1. V3Hf2TlO12 [R-3c]: r2SCAN net moment 0.0 μB/atom
2. Hf3CoRh2Bi3 [Imm2], (010) surface, no spin: r2SCAN surface energy 1.4 J/m2
3. Er2SiO4Se [Pbcm]: r2SCAN share of the positive part of the expansion at 300 K that modes with a negative Grüneisen parameter cancel, by r2SCAN 1 %, mean linear thermal expansion at 300 K in the full quasi-harmonic approximation by r2SCAN 9.2 10⁻⁶/K, mismatch between 17 × 10⁻⁶/K and the mean linear thermal expansion at 300 K by r2SCAN 8.3 10⁻⁶/K
4. half-Heusler MgLiSb [F-43m]: HSE06 calculated least direct gap 2.51 eV, calculated band gap with spin-orbit coupling 1.44 eV
5. In2Au3Pr [P-3m1]: PBEsol (remark: 4f levels left out) calculated band gap 0.0 eV
6. AmCuO2 [P63/mmc]: r2SCAN+U energy of formation -2.3 eV/atom
7. Ga2In2SiTe4 [P-4]: r2SCAN+rVV10 energy of formation -0.3 eV/atom
8. InSc2LiS4 [R-3m]: TASK calculated band gap 1.6 eV
9. ReZr8 [C2/m], (001)-oriented surface: r2SCAN surface energy 1.6 J/m2
10. TaCoZn2 [Fm-3m]: r2SCAN share of sunlight that a flat surface absorbs 44 %, transmittance of daylight through a film 200 nm thick 0.00 %, plasmonic quality −ε1/ε2 at 555 nm 0.00, reflectance at 555 nm 51 %
11. PtNi9 [I4/mmm], (118)-oriented surface: r2SCAN surface energy 1.6 J/m2
12. YInN2 [R-3m], temperature: 600, bands: hse06, carriers: holes, doping: 19: strained cells' stresses (r2SCAN) longitudinal modulus, as AMSET was given it 293 GPa
13. MgCo2O4 (magnesium cobaltite) [Fd-3m], temperature: 300: Boltzmann equation in PET-MAD, on a structure that the potential relaxed and DFT didn't share of the lattice thermal conductivity that is tunnelling between modes at 300 K by the Boltzmann equation in a learned potential 1.50 %, share of the heat-carrying phonons' scattering that is by four-phonon collisions at 300 K by the Boltzmann equation in a learned potential 2.6 %, free path beyond which half of the heat is carried at 300 K by the Boltzmann equation in a learned potential 198.1 nm, lattice thermal conductivity along a at 300 K by the Boltzmann equation in a learned potential 73.32 W/(m K), lattice thermal conductivity along b at 300 K by the Boltzmann equation in a learned potential 73.32 W/(m K), lattice thermal conductivity along c at 300 K by the Boltzmann equation in a learned potential 73.32 W/(m K)
14. CaTa6O12 [Imm2]: r2SCAN density 9.29 g/cm³, energy above competing phases -24 meV/atom, cohesive energy 7.38 eV/atom, states at Fermi level 0.14 per eV per atom
15. K3BSe3 [P63/m]: r2SCAN density 2.59 g/cm³, energy above competing phases 45 meV/atom, cohesive energy 3.37 eV/atom
16. Cu2ZnPtO4 [Cmmm]: r2SCANh calculated least direct gap 2.26 eV, density 8.18 g/cm³, energy above competing phases 37 meV/atom